DFT results

1. A-type Y2O3 (P-3m1), (0001) surface, 11.6 Å film: optB88-vdW CBM depth below vacuum 2.20 eV [measured: Y2O3 (Ia-3): electron affinity = 1.84 eV]
2. ordered Hf0.5Zr0.5O2, (010) surface slab, ca. 10 Å thick, in the ordered crystal's own setting, outermost O sites occupied by S: rev-vdW-DF2 ionization energy 7.24 eV